Within r2SCAN+rVV10, TlInGa₂Br₈ (thallium indium gallium bromide) (I-4m2) is found to have a mean electron effective mass of 0.69 m_e.
Within r2SCAN meta-GGA, La2Pt3ZnP4 (P-4m2) is found to have a density of 9.65 g/cm³.
Within r2SCAN meta-GGA, Ni12SiSb3 (P4/mmm) is found to have a reflectance (450 nm) of 49 %, a reflectance (550 nm) of 60 %, a reflectance (633 nm) of 66 % and a reflectance (650 nm) of 67 %.
Within r2SCAN meta-GGA, Ba5Ag4In (P4/mmm) is found to have a nearest neighbours (Ba–Ag) of 3.53 Å and a nearest neighbours (Ba–In) of 3.65 Å.
Ag12AlSn3 (P4/mmm) was studied in r2SCAN meta-GGA, where its field gradient Vzz (Al) equals -0.12 ×10²¹ V/m², its field gradient's asymmetry (Al) equals 0.00, its quadrupole coupling size (Al) equals 0.424 MHz and its highest NQR line (Al) equals 0.127 MHz.
TlCsGeOS₂ (C2/m) was studied in r2SCAN+rVV10, where its electrons per atom (filled shells, Cs 5p) equals 5.9, its band centre from the valence band top (filled shells, Cs 5p) equals -7.63 eV, its electrons per atom (filled shells, Tl 6s) equals 1.9, its band centre from the valence band top (filled shells, Tl 6s) equals -3.83 eV, its electrons per atom (filled shells, Tl 6p) equals 0.8 and its band centre from the valence band top (filled shells, Tl 6p) equals -2.09 eV.
Within r2SCAN+rVV10, C₂H₄N₁₂ (P2₁/c) is found to have a mean electron effective mass of 15.00 m_e.
Ru3Pt5 (P4/mmm) was studied in r2SCAN meta-GGA, where its states at the Fermi level per eV per atom of its element (Ru 4d) equals 1.65 and its states at the Fermi level per eV per atom of its element (Pt 5d) equals 0.84.
YTe2Se (Cmcm) was studied in r2SCAN+rVV10, where its theoretical band gap with spin-orbit coupling equals 0.00 eV.
intermetallic Fe₂Rh₄GaAl (P4/mmm) was studied in r2SCAN meta-GGA, where its volume equals 13 Å³/atom.
Within r2SCAN+U, Ca₁₂Co₇ScO₂₄ (calcium cobalt scandium oxide) (C2) is found to have a formation energy of -2.5 eV/atom.
Within r2SCAN meta-GGA, Am₄S₇ (americium sulfide) (P-42m) is found to have a volume of 22 Å³/atom.